compound & space group & theory & result \\
\hline
Ra3HfSn2O9 & P-3m1 & r2SCAN meta-GGA & hole mass (in the ab plane) 2.2 m_e; hole mass (along c) 2.5 m_e \\
PbKRbS$_{2}$ & C2/m, no. 12 & r2SCAN+rVV10 & hole mass (along b) 0.77 m_e; hole mass (along c) 3.5 m_e; hole mass (normal to the bc plane) 31 m_e \\
C$_{30}$H$_{18}$O$_{6}$ & P$\bar{1}$, no. 2 & r2SCAN+rVV10 & hole mass (at 11° from [011]) 0.64 m_e; hole mass (at 19° from b) 2.5 m_e; hole mass (at 4° from the normal to the bc plane) 19 m_e \\
AlBa$_{2}$O$_{3}$F & P4/nmm, no. 129 & r2SCAN meta-GGA & hole mass (in the ab plane) 0.97 m_e \\
HgInAlTe2Se2 & P1 & r2SCAN+rVV10 & hole mass (at 13° from [1−11]) 0.16 m_e; hole mass (at 19° from [10−1]) 1.3 m_e; hole mass (at 18° from the normal to the ac plane) 3.3 m_e \\
YTb$_{2}$Tl$_{3}$S$_{6}$ & C2/m, no. 12 & r2SCAN+rVV10 & hole mass (normal to the ab plane) 0.20 m_e; hole mass (along b) 0.59 m_e; hole mass (along a) 0.59 m_e \\
LaCa$_{2}$LiTe$_{4}$ & P2/m, no. 10 & r2SCAN+rVV10 & hole mass (at 6° from the normal to the bc plane) 0.45 m_e; hole mass (at 6° from c) 1.0 m_e; hole mass (along b) 1.3 m_e \\
C10H18O6Zn & P21/c & r2SCAN+rVV10 & hole mass (at 3° from a) 8.6 m_e \\
AgBa$_{3}$F$_{7}$ & Cmcm, no. 63 & r2SCAN meta-GGA & hole mass (along c) 1.8 m_e \\
SnCdRb$_{2}$Te$_{4}$ & I$\bar{4}$2m, no. 121 & r2SCAN+rVV10 & hole mass (in the ab plane) 0.81 m_e; hole mass (along c) 1.1 m_e \\
bismuth triazide & P$\bar{1}$, no. 2 & r2SCAN+rVV10 & hole mass (at 19° from [11−1]) 0.74 m_e; hole mass (at 12° from [111]) 1.3 m_e; hole mass (at 18° from [1−10]) 3.3 m_e \\
Zr$_{4}$Sr$_{3}$BaSe$_{12}$ & Pm, no. 6 & r2SCAN+rVV10 & hole mass (at 2° from the normal to the bc plane) 0.31 m_e; hole mass (along b) 0.48 m_e; hole mass (at 2° from c) 1.6 m_e \\
CrBi$_{2}$Tl$_{3}$Se$_{6}$ & C2/m, no. 12 & r2SCAN+rVV10 & hole mass (at 7° from [10−1]) 0.50 m_e; hole mass (at 14° from [101]) 0.59 m_e; hole mass (along b) 0.68 m_e \\
WNbTlO$_{6}$ & Imma, no. 74 & r2SCAN meta-GGA & hole mass (along b) 1.3 m_e; hole mass (along c) 2.7 m_e; hole mass (along a) 4.3 m_e \\
Pt$_{2}$TlS$_{3}$ & P$\bar{3}$m1, no. 164 & r2SCAN meta-GGA & hole mass (in the ab plane) 0.88 m_e; hole mass (along c) 0.44 m_e \\
Pb$_{2}$LiK$_{3}$O$_{6}$ & C2/m, no. 12 & r2SCAN meta-GGA & hole mass (at 5° from a) 2.8 m_e; hole mass (along b) 4.0 m_e; hole mass (at 5° from the normal to the ab plane) 7.2 m_e \\